Computed values

- hexagonal Co6WTa in P-6m2, -2% isotropic strain within the (10-10) plane: MACE-MPA-0 (machine-learned potential) energy relative to the unstrained cell 13.90 meV/atom, mean in-plane stress, positive in tension -9.559 GPa